Simulation summary

ruthenium aluminide (RuAl) (Pm-3m, #221), cobalt diffusing by the vacancy mechanism, on the Ru sublattice, in a pair with one Ru vacancy | r2SCAN (remark: this method missed its lab check; an upper bound) | activation energy of diffusion at a fixed vacancy concentration 2.13 eV
gaseous Co(O)H2⁻, triplet, anion of: dihydridooxocobalt | B2GP-PLYP-D3(BJ)//ωB97X-D3(BJ) (remark: the singlet is spin-contaminated, so the true gap is probably about twice this; a ground state's spin is unsure; spin-contaminated) | ΔE(triplet → singlet) excluding zero-point energy 0.45 eV
the aqueous cleavage of the Si-B bond of Si(OH)3-BH3⁻ (a cluster model of boron-doped silicon) by water, 3 further explicit waters, in pure water, direct path with no adduct | PBE0-D3(BJ)/SMD//B3LYP-D4 (remark: this method missed its lab check) | Δ‡G at 25 °C (greatest increase from the reactants or any preceding local minimum) 124.5 kJ/mol | log10 of the Eyring rate constant per bond (s⁻¹) in pure water at 25 °C -9.0
amorphous gallium zinc oxide with an atomic Ga:Zn ratio of 5:1, Ga atom (neighbours O at 1.80, 1.84, 1.85 and 1.89 Å; nearest metal Ga at 3.01 Å), pristine, quenched model 2 | r2SCAN (remark: not checked against measurements; a learned potential made the glass) | initial-state ΔBE(Ga 1s) vs. the Ga mean in the defect-free film -0.02 eV
clean Si(001)-(2×1) surface, band of the symmetric Si-Cl stretch of Cl bonded to Si (one mode per cell) at the reacting site after the step SiH2Cl2(g) → SiHCl2* + H* (at the two atoms of one dimer (bare Ge and bare Ge)), lateral cell size 2.4 nm² | PBEsol (remark: the product may have lower forms) | mean length of the bonds involved in the stretch 2.055 Å
low-density non-crystalline InGaZnO₄ (mass density 5.24 g/cm³), Zn atom (bonded to 4 O; 3.94 Å from the defect) at interstitial H (charge -1; as a hydroxyl; nearest metals Zn at 2.5 Å, Ga at 2.7 Å, In at 2.9 Å, Ga at 3.3 Å and Ga at 3.6 Å) | r2SCAN (remark: not checked against measurements; a learned potential made the glass; metals trap two of the electrons, and in HSE06 such forms are almost never as stable as charge +1; includes a lasting rearrangement of the glass; without the cell's charged background, about 0.2 eV higher per unit of positive charge; with the core hole its sign may differ) | initial-state ΔBE(Zn 1s) vs. the Zn mean in the defect-free film 0.28 eV | defect-induced initial-state shift in the Zn 1s binding energy of the same atom 0.10 eV
adsorbate-free (111) surface of CoSi₂ with Si/Co/Si as its top three atomic layers, Hf atom (bonded to 4 Cl, and to Co and 2 Si of the surface) of intact adsorbed HfCl4, surface coverage 0.91 nm⁻² | PBEsol ΔSCF on r2SCAN+rVV10 geometries (remark: its lab check passed, but had no case like this; its calibration, in a metal, may not carry over; at best metastable, as a reacted form is lower; less sure for a transition metal in a compound) | Hf 4f7/2 binding energy (referenced to the Fermi level, calibrated to one measured line) 15.80 eV
model SiOCH: methylated a-SiO₂, 2.8 Si-CH₃ nm⁻², 1.4 OH nm⁻², reaction BuSH → SBu* + H* (by S-H scission, opening one of the surface's Si-O bonds; BuSH = butanethiol), lateral cell area: 1.45 nm² | optB88-vdW//r2SCAN+rVV10 (remark: not checked against measurements; one patch of a glass that a learned potential made; the slab may have a lower form) | reaction energy from the separated reactants to the adsorbed products -0.46 eV
amorphous phase of In-Ga-Zn-O with 2:3:1 cation stoichiometry, Ga atom (bonded to 5 O; 3.21 Å from the defect) at an O vacancy holding one H (charge -1; as H on metal; the missing O was bonded to 1 In and 2 Ga; nearest metals Ga at 2.0 Å, In at 2.1 Å, Ga at 2.2 Å, Ga at 2.6 Å and Ga at 3.4 Å) | LAK on r2SCAN geometries (remark: such values missed their lab check; a learned potential made the glass; it may ionize in a larger cell; metals trap two of the electrons, and in HSE06 such forms are almost never as stable as charge +1) | gallium-71 quadrupolar coupling C_Q -18.6 MHz
an isolated pair of neutral Be and Sr atoms, lowest electronic state found | scalar-relativistic r2SCAN | HOMO energy at 0.35 Å -3.04 eV | HOMO energy at 0.4 Å -2.90 eV | HOMO energy at 0.45 Å -2.88 eV | HOMO energy at 0.5 Å -2.86 eV | HOMO energy at 0.6 Å -2.68 eV | HOMO energy at 0.7 Å -3.84 eV
otherwise clean Si(001)-(2×1) with one subsurface Ga atom directly below the reaction site, reaction H* + H* → H2(g) (recombinative desorption) at the two atoms of one dimer (Si-H and Si-H), 2.36 nm² slab cell | transition-state theory on RPBE//r2SCAN+rVV10 (remark: r2SCAN+rVV10 missed its lab check on barriers) | log10 of k in 1/s for the activated step at a temperature of 400 °C -3.7 | log10 of k in 1/s for the activated step at a temperature of 600 °C 0.3 | log10 of k in 1/s for the activated step at a temperature of 800 °C 2.7 | log10 of k in 1/s for the activated step at a temperature of 1000 °C 4.5
Mo (110), bare, reaction [C5H7O2]* + MoCp2H2 → H* + [C5H7O2]MoH(C5H5)2* (MoCp2H2 = bis(cyclopentadienyl)dihydridomolybdenum) at a full inhibitor layer of acetylacetone (enol) (bound by Hacac → C5H7O2* + ½ H2; 3.3 per nm²), less one molecule per cell,, surface cell area 1.54 nm², p = 10 Pa | transition-state theory on r2SCAN+rVV10 (remark: not checked against measurements; from a constrained structure, not a true saddle; with estimated vibrations) | log10 of the first-order pre-exponential factor for reaction of the adsorbed species in s⁻¹ at 250 °C 11.9 | common logarithm of the forward reaction rate coefficient (per second, from the adsorbed state) at 250 °C -35.9
gas-phase reaction GaEt3(py) → GaEt3 + pyridine, py: pyridine | ωB97M(2)//PBE0-D3(BJ) (remark: this method missed its lab check) | ΔH_diss(298 K) of the bond 84.0 kJ/mol
gas-phase dissociative ionization e⁻ + AsHEt → AsH + C2H5⁺ + 2 e⁻ | CCSD(T)//ωB97X-D3(BJ) (remark: not checked against measurements) | thermochemical threshold Eth(0 K) 10.42 eV
reactant complex of the gas-phase oxygen transfer Ir(acac)(CO) + N2O → IrO(acac)(CO) + N2, singlet; acac: acetylacetonate | ωB97X-D3(BJ) | interatomic distance R(N-O) for the bond cleaved during the reaction 1.20 Å | bond order (Mayer) of the N–O bond broken on going from reactants to products 1.57 | d(Ir–O) for the bond formed by the reaction 3.01 Å | Ir-O MBO (bond formed on reaction) 0.11
an O vacancy near the interface of amorphous HfO2 on amorphous InGa3Zn2O8, 1.7 Å into the amorphous InGa3Zn2O8 from interface 2, total charge +2, reaction: H in the O vacancy + H on a nearby anion → the vacancy + H2 | HSE06 (remark: one path at one site in one model; not checked against measurements) | forward activation energy 0.70 eV | reverse barrier 0.45 eV | reaction energy (negative = exothermic) 0.25 eV
gas-phase reaction In(acnac)3 → In(acnac)2 + acnac, acnac: 4-methylamino-3-penten-2-onato | PBE0-D3(BJ) | d(In-N) to the leaving ligand in the reactant 2.231 Å | d(In-O) to the leaving ligand in the reactant 2.181 Å | total Mayer-Wiberg bond order to the leaving ligand 0.79 | net charge on the dissociating ligand in the undissociated reactant from Bader analysis -0.68 e | bond snapping energy (electronic, unrelaxed fragments) 418 kJ/mol
gaseous ZrCl3(NC4H8), name: trichloro(pyrrolidino)zirconium | ωB97M-V//ωB97X-D3(BJ) | zirconium 4d content of the orbital containing the added electron in the relaxed negative ion 74 % | chlorine 3p content of the orbital containing the added electron in the relaxed negative ion 10 % | zirconium 5s content of the orbital containing the added electron in the relaxed negative ion 8 % | added-electron orbital character not attributable to occupied free-atom shells (geometry-optimized anion) 7 % | RMS radius of the excess-electron orbital in the relaxed anion 1.7 Å
free-standing InSe monolayer with Cl at the Se site | HSE06 (remark: depends on the cell's size; not checked against measurements) | uncharged-defect formation energy (μ from Cl₂ gas and solid Se) 0.82 eV
a bilayer of H-MoSTe (Te-Mo-S from the bottom) on MoSe2 sliding from AbA BaB to AbA CbC stacking, sites lettered from the bottom, anions in capitals, strained to a common lattice | LDA (remark: not checked against measurements; the LDA lacks long-range dispersion) | interlayer adhesion energy in AbA BaB stacking 15.05 meV/Å²
Ti(N(CH3)2)2 adsorbed on Si/Ti-terminated Ti5Si3(0001) | rev-vdW-DF2 (remark: the program warned about an electronic state) | smallest bond length between Ti of the adsorbate and Si of the surface 2.54 Å | nearest-neighbor distance from adsorbate Ti to surface Ti 2.62 Å | smallest bond length between C of the adsorbate and Ti of the surface 2.49 Å | smallest bond length between H of the adsorbate and Ti of the surface 2.01 Å | smallest bond length between N of the adsorbate and Ti of the surface 2.16 Å | C–H bond length in the adsorbate 1.23 Å
gaseous IrMeCl, name: chloro(methyl)iridium | ωB97M-V//ωB97X-D3(BJ) (remark: a ground state's spin is unsure) | Ir 5d character of the added electron's orbital after structural rearrangement of the anion 79 % | Ir 6s character of the added electron's orbital after structural rearrangement of the anion 14 % | root-mean-square radius of the orbital occupied by the excess electron in the rearranged anion 1.3 Å
Sc_ad on free-standing ML 2H-WS₂ | HSE06 | stable charge state at midgap Fermi level 1 e | most positive stable charge state 2 e | lowest thermodynamically stable charge state 0.00 e
polar o-phase ZrO₂ with Ce on 6.25% of cation sites, the dopants occupying neighbouring cation planes one after another, perpendicular to the Pca2_1 c axis, Zr₃₀Ce₂O₆₄ periodic cell, no epitaxial constraint, relaxed lattice | LDA | one third of the trace of the static dielectric tensor at fixed strain 26.3 | static dielectric constant for E ∥ a (long axis), clamped cell 22.3 | ε22^S (static) 27.8 | static dielectric constant parallel to the polarization axis c at constant strain 28.8
monoclinic gallium oxide, defect pair of substitutional tin on the gallium site and substitutional nitrogen on the oxygen site, 0 charge state, on the oxygen site coordinated by 4 Ga at 1.87 to 2.07 Å and the gallium site coordinated by 6 O at 1.94 to 2.07 Å | r2SCAN | mean Bader charge on 5 O atoms at 3.1 Å from the defect centre -1.30 e | mean Bader charge on 2 O atoms at 3.7 Å from the defect centre -1.30 e | Bader charge on a single Ga atom at 4.4 Å from the defect centre 1.91 e
aqueous cleavage of the Ti-N bond of Ti(OOH)(OH)2-NHTi(OH)3 (a cluster model of titanium nitride in peroxide) by acid hydrolysis with H3O⁺, microsolvated by 3 additional H2O, c(etchant) = 1 mol/L, bond hydrolysis | LC-ωPBE-D3(BJ)/SMD//B3LYP-D4 (remark: this method missed its lab check; the metal has fewer neighbors than in many solids, so may react far more easily than its film; the metal may hold too few waters; ωB97M-V's barriers on metals are below measured ones; forms with a further bridge, which can be much lower, were left out) | Δ‡G at 25 °C (greatest increase from the reactants or any preceding local minimum) 37.9 kJ/mol | decadic logarithm of the Eyring–Polanyi rate per bond in s⁻¹ at 25 °C with etchant at 1 mol dm⁻³ 6.2
amorphous SiCN:H dielectric whose H atomic fraction is 39% (represented by Si₃₆N₂₂C₂₈H₅₄), reaction Si-CH3 + HF → Si-F + CH4 of one molecule with one Si-CH3 bond, scission of a representative 1.86 Å bond, with 3 N and 1 C around the attacked silicon and 3 H and 1 Si around the leaving carbon, whose other bonds lie 109°, 112° and 113° from it | rev-vdW-DF2 on r2SCAN+rVV10 geometries (remark: the same calculation in r2SCAN+rVV10 missed its lab check on reaction energies; the glass is a bond-switching model) | E_products − E_reactants (free molecule and empty glass as reactants, byproduct removed to the gas phase) -1.52 eV
gas-phase reaction Bi(iPr)3 → Bi(iPr)2 + iPr | ωB97M-V//PBE0-D3(BJ) (remark: not checked against measurements) | ΔH_diss(298 K) of the bond 183.9 kJ/mol | reaction Gibbs free energy at 298 K and 1 bar 124 kJ/mol | reaction Gibbs free energy at 500 K and 1 bar 83 kJ/mol | reaction Gibbs free energy at 700 K and 1 bar 42 kJ/mol
atomic F adsorbed on hydroxylated monoclinic HfO2(-111), with 2.3 terminal OH, 2.3 bridging OH and 2.3 H2O per nm², coverage of 0.76 nm⁻² | r2SCAN+rVV10 | net QTAIM charge of the adsorbate -0.77 e | change in vacuum level on adsorption 0.19 eV | absolute Hirshfeld spin moment of the adsorbate 0.00 μB
(1,5-cyclooctadiene)(ethylcyclopentadienyl)iridium adsorbed on Ir(111), with a quarter layer of O in fcc hollows (2×2), adsorbed as the whole molecule, 0.98 per square nanometre | r2SCAN+rVV10 | adsorption-induced deformation energy of the surface 0.12 eV | adsorbate preparation energy 1.38 eV | E_int between the deformed adsorbate and surface -3.24 eV | dispersion component of the adsorption energy from the nonlocal correlation functional -1.09 eV
Si vacancy close to the interface of a Si₀.₇₅Ge₀.₂₅ epilayer pseudomorphically strained to Si(001), depth 3.4 Å in Si (interface 1), site coordinated by 4 Si | HSE06 (remark: one site in one model; one charge is only metastable; this method missed its lab check) | (+2/+1) charge transition level above the VBM of Si₀.₇₅Ge₀.₂₅ -0.16 eV | Ec − E(+2/+1), Si₀.₇₅Ge₀.₂₅ 1.07 eV | Fermi energy relative to the Si VBM at which charge states +2 and +1 are equally stable 0.10 eV | trap depth below the Si conduction band, +2/+1 transition 1.02 eV
dissociative attachment process e + GaFBr₂ → F + GaBr₂⁻ in the gas phase | r2SCAN-D4//ωB97X-D3(BJ) (remark: not checked against measurements) | thermochemical threshold Eth(0 K) 2.05 eV